Q: What does r2SCAN+rVV10 with HSE06 band edges give for HgCdTe$_2$(100) [zincblende (110)] grown on ThO$_2$(110)?
A: The valence offset (film less substrate) is 1.95 eV and the conduction offset (film less substrate) is -3.65 eV.

In the lab, the interface of AlN with InN shows a valence band offset of 1.71 eV (InN's edge is the higher, film, InN grown on AlN, strained overlayer, in situ XPS) and a conduction band offset of 4 eV (AlN's edge is the higher, derived from XPS valence band offset, type-I).
Q: What does r2SCAN+rVV10 with HSE06 band edges give for InN(10-10) grown on AlN(10-10)?
A: The valence offset (film less substrate) is 1.24 eV and the conduction offset (film less substrate) is -3.72 eV.

Task: estimate the r2SCAN+rVV10 with HSE06 band edges result for NaCl(100) grown on Al$_5$C$_3$N(0001).
Answer: valence offset (film less substrate) -3.10 eV and conduction offset (film less substrate) 1.28 eV

Task: estimate the r2SCAN+rVV10 with HSE06 band edges result for CuAlSe$_2$(103) grown on AlGa$_3$N$_4$(010) [wurtzite (11-20)].
Answer: valence offset (film less substrate) 1.49 eV and conduction offset (film less substrate) 0.0634 eV

Task: estimate the r2SCAN+rVV10 with HSE06 band edges result for Ta$_3$N$_5$(110) grown on SrCu$_2$O$_2$(100).
Answer: valence offset (film less substrate) -0.338 eV and conduction offset (film less substrate) -1.20 eV

Task: estimate the r2SCAN+rVV10 with HSE06 band edges result for MgTe(10-10) grown on CaF$_2$(111).
Answer: valence offset (film less substrate) 4.70 eV and conduction offset (film less substrate) -1.68 eV

Q: What does r2SCAN+rVV10 with HSE06 band edges give for BP(111)B grown on AlN(0001)A?
A: The valence offset (film less substrate) is 2.84 eV and the conduction offset (film less substrate) is -0.857 eV.

Q: What does r2SCAN+rVV10 with HSE06 band edges give for P-3m1 Ge2Sb2Te5(0001) on P21/c TaON(100)?
A: The valence offset (film less substrate) is 2.66 eV and the conduction offset (film less substrate) is -0.0834 eV.

Task: estimate the r2SCAN+rVV10 with HSE06 band edges result for MgAl$_2$O$_4$(110) grown on BP(110).
Answer: valence offset (film less substrate) -3.37 eV and conduction offset (film less substrate) 1.95 eV

Q: What does r2SCAN+rVV10 with HSE06 band edges give for RbDyO$_2$(10-14) grown on Si(110), coincidence cell 3 (remark: 4f levels left out)?
A: The valence offset (film less substrate) is -1.81 eV and the conduction offset (film less substrate) is 2.11 eV.

Task: estimate the r2SCAN+rVV10 with HSE06 band edges result for RbTmO$_2$(10-11) grown on Si$_3$Ge(210) [diamond structure (310)] (remark: 4f levels left out).
Answer: valence offset (film less substrate) -3.62 eV and conduction offset (film less substrate) 0.675 eV

Task: estimate the r2SCAN+rVV10 with HSE06 band edges result for K$_2$PtS$_2$(001) grown on BaSiF$_6$(10-10).
Answer: valence offset (film less substrate) 6.21 eV and conduction offset (film less substrate) -1.70 eV

Task: estimate the r2SCAN+rVV10 with HSE06 band edges result for RbNdS$_2$(10-14) grown on Li$_2$Te(110) (remark: 4f levels left out).
Answer: valence offset (film less substrate) -1.28 eV and conduction offset (film less substrate) -1.12 eV

Task: estimate the r2SCAN+rVV10 with HSE06 band edges result for MgSiN$_2$(100) grown on SnO$_2$(100).
Answer: valence offset (film less substrate) 1.20 eV and conduction offset (film less substrate) 3.93 eV

Task: estimate the r2SCAN+rVV10 with HSE06 band edges result for cubic HfO$_2$(110) grown on cubic SrZrO$_3$(110).
Answer: valence offset (film less substrate) 0.344 eV and conduction offset (film less substrate) 0.927 eV

Q: What does r2SCAN+rVV10 with HSE06 band edges give for GaSb(110) grown on Ba$_2$BiSbO$_6$(10-14)?
A: The valence offset (film less substrate) is 2.10 eV and the conduction offset (film less substrate) is 0.0143 eV.

Task: estimate the r2SCAN+rVV10 with HSE06 band edges result for MgAl$_2$O$_4$(111) grown on AgScO$_2$(0001).
Answer: valence offset (film less substrate) -0.614 eV and conduction offset (film less substrate) 3.13 eV

Task: estimate the r2SCAN+rVV10 with HSE06 band edges result for PbS(100) grown on cubic ZnS(110).
Answer: valence offset (film less substrate) 1.69 eV and conduction offset (film less substrate) -1.27 eV

Task: estimate the r2SCAN+rVV10 with HSE06 band edges result for SiGe(110) grown on NbRuSb(110).
Answer: valence offset (film less substrate) 0.660 eV and conduction offset (film less substrate) 0.675 eV

Task: estimate the r2SCAN+rVV10 with HSE06 band edges result for PtF$_4$(010) grown on Si$_2$N$_2$O(110), coincidence cell 2.
Answer: valence offset (film less substrate) -0.539 eV and conduction offset (film less substrate) -3.89 eV

Task: estimate the r2SCAN+rVV10 with HSE06 band edges result for AlInN$_2$(110) [wurtzite (10-10)] grown on Ca$_5$P$_3$O$_{12}$F(11-20).
Answer: valence offset (film less substrate) 2.06 eV and conduction offset (film less substrate) -2.97 eV

Task: estimate the r2SCAN+rVV10 with HSE06 band edges result for ZrGeO$_4$(001) grown on SnTe(100).
Answer: valence offset (film less substrate) -4.82 eV and conduction offset (film less substrate) 0.749 eV

Task: estimate the r2SCAN+rVV10 with HSE06 band edges result for InSe(0001) (P-6m2) grown on Si(111).
Answer: valence offset (film less substrate) 0.909 eV and conduction offset (film less substrate) 0.894 eV

Q: What does r2SCAN+rVV10 with HSE06 band edges give for Pnma GeS(001) on I4/mmm Ba4Sb2O(001)?
A: The valence offset (film less substrate) is -1.43 eV and the conduction offset (film less substrate) is -0.701 eV.